With DFT-r2SCAN, we obtain for a Zn atom (bonded to 4 O at 1.85 to 2.00 Å) in a-InZnO (In:Zn = 5:1) (melt-quench model no. 4, without defects) (remark: such values missed their lab check; a learned potential made the glass) a ⁶⁷Zn quadrupole coupling constant (C_Q) of 24.3 MHz and an electric-field-gradient (EFG) asymmetry η of 0.77. Calculations on a Zn atom (bonded to 4 O at 1.91 to 2.03 Å) in a-GaZnO (Ga:Zn = 1:2) (melt-quench model no. 4, without defects) with DFT-r2SCAN (remark: such values missed their lab check; a learned potential made the glass) yield a ⁶⁷Zn quadrupole coupling constant (C_Q) of -21.4 MHz and an electric-field-gradient (EFG) asymmetry η of 0.10. With DFT-r2SCAN, we obtain for a Zn atom (bonded to 4 O at 1.95 to 2.06 Å) in amorphous 1:3:6 indium-gallium-zinc oxide (melt-quench model no. 8, without defects) (remark: such values missed their lab check; a learned potential made the glass) a ⁶⁷Zn quadrupole coupling constant (C_Q) of 8.6 MHz and an electric-field-gradient (EFG) asymmetry η of 0.51. With DFT-r2SCAN, we obtain for a Zn atom (bonded to 4 O at 1.91 to 2.13 Å) in a-GaZnO (Ga:Zn = 1:1) (melt-quench model no. 6, without defects) (remark: such values missed their lab check; a learned potential made the glass; the sign means little, as η is near 1) a ⁶⁷Zn quadrupole coupling constant (C_Q) of 26.9 MHz and an electric-field-gradient (EFG) asymmetry η of 0.93.